Simulation summary

TiSe₃ (titanium selenide) (space group P2₁/m) was studied in r2SCAN+rVV10, where its formation energy equals -0.96 eV per atom.

Pt3P4 (space group P1) was studied in r2SCAN+rVV10, where its formation energy equals -0.66 eV per atom.

NbBi2Sb (space group Pccm) was studied in r2SCAN+rVV10, where its formation energy equals -0.10 eV per atom.

GaSi₃ (gallium silicide) (space group P3) was studied in r2SCAN meta-GGA, where its formation energy equals 0.03 eV per atom.